{"formula": "m-zirconium(IV) oxide", "case": "Sc on the Zr site complexed with a H interstitial defect, charge 0, C1 symmetry, local vibrational mode: the 2nd highest of 3, a bend or wag of H across its bond to O", "xc": "RPBE at r²SCAN's lattice", "harmonic vibrational frequency [cm-1]": 900}